Computed values

| compound | symmetry | system | method | remark | result |
|---|---|---|---|---|---|
| Al2 Y1 | Fd-3m, No. 227 | point defect Y_i, forcing a single Al atom off its regular site | LAK + defect scattering theory | not checked against measurements; less reliable, as a host atom has left its site | residual resistivity in the dilute limit 72.2 μΩ cm per at.% |
| Si4O5N2/Si(001) interface | - | Si atom (bonded to 4 Si at 2.40 to 2.50 Å; 1.9 Å into the Si from the interface) in a stack | DFT-HSE06 | one small model of the interface | intrinsic-atomic-orbital (IAO) charge of Si (ground state) -0.12 e |
| aqueous cleavage of the Sn-O bond of Sn(CH3)(OH)2-OSn(OH)2CH3 (a cluster model of a tin-oxo resist) by water (helped by NH3) | - | 3 additional explicit water molecules, 1 M etchant, hydrolysis | PBE0-D3(BJ)/SMD//B3LYP-D4 | this method missed its lab check; rough, as its top isn't a saddle; the metal has fewer neighbors than in many solids, so may react far more easily than its film; the metal may hold too few waters; ωB97M-V's barriers on metals are below measured ones; forms with a further bridge, which can be much lower, were left out | Gibbs energy barrier at 25 °C (largest rise from the reactants or any minimum reached first) 20.3 kJ/mol; log10 of the Eyring rate per bond in s⁻¹ (25 °C, 1 mol/L of etchant) 9.2 |
| beta-Ga2O3 | C2/m | Te on O's site, on the O site with 3 Ga neighbours at a mean 1.91 Å, net spin 0 μB at charge +6 and 1 μB at charge +5, in a metastable form at charge +6 | DD-r²SCAN | it has rearranged away from the named sites; the same atoms are lower as another defect; one charge is never the lowest (negative U); an unsure charge correction; such values missed their lab check | vertical emission energy if radiative (electron capture at charge +6) 1.56 eV; vertical photoionization energy (electron release from charge +5) 5.40 eV |